Calculated properties

Formula & Space group & Case & Method & Remark & Result \\
\hline
Be2NiZnAl2 & Pm, No. 6 & at 4 GPa & DFT (LDA) & - & density of states within about 0.4 eV of the Fermi level 0.315 states/eV per atom \\
NbAsP & Cm, No. 8 & at 12 GPa & PET-MAD-S 1.6 (machine-learned potential) & - & volume 15.8 Å³ per atom \\
GaAl2P3 & Cc, No. 9 & +2.4% biaxial strain in the (010) plane & HSE06@PBE & - & calculated smallest direct gap 2.724 eV \\
Hf2TiC3 & P-3m1 & +0.75% biaxial strain in the (0001) plane & DFT-PBE & - & volume 11.9 Å³ per atom \\
ZrPd & Pm-3m, No. 221 & on the lattice of TiPd & DFT-r2SCAN & - & calculated band gap 0.00 eV \\
HfTa4C2N3 & R3m, No. 160 & at 8 GPa & WC & - & density of states within about 0.2 eV of the Fermi level 0.285 states/eV per atom \\
InSe & - & atomically thin sheet, +1% biaxial strain in its plane & DFT-PBE & without LO-TO splitting & highest zone-center phonon frequency 212 cm⁻¹ \\
Y4Bi3Sb & Pm-3m & +1.5% shear strain between [110] and [001] & DFT-PBE & - & mean distance to the nearest neighbour 3.147 Å; shortest distance from Bi to its first shell of neighbours 3.147 Å; longest distance from Bi to its first shell of neighbours 3.148 Å \\
Ga3P2Sb & P3m1 & - & DFT-PBEsol & - & density 4.780 g/cm³; mean distance to the nearest neighbour 2.415 Å; lattice constant a 3.991 Å; lattice constant c 19.79 Å; mean distance from the P site to its 4 nearest neighbours 2.404 Å \\
Ag3Cu3Sn2 & Pm, No. 6 & +1.5% uniaxial strain along [010] & RPBE & - & density of states within about 0.2 eV of the Fermi level 0.285 states/eV per atom; energy relative to the unstrained cell 0.883 meV/atom; uniaxial stress, positive in tension 1.192 GPa \\
ordered Ga0.75Al0.25N & P3m1, No. 156 & -0.5% biaxial strain in the (10-10) plane & DFT-PBEsol & - & lattice constant c 10.23 Å; density 5.477 g/cm³; mean distance to the nearest neighbour 1.920 Å; shortest distance from Al to its first shell of neighbours 1.890 Å; longest distance from Al to its first shell of neighbours 1.914 Å; strain normal to the (10-10) plane 0.324 % \\
TlAuSnF6 & P3m1 & - & SevenNet-0 (machine-learned potential) & without LO-TO splitting & highest zone-center phonon frequency 526 cm⁻¹ \\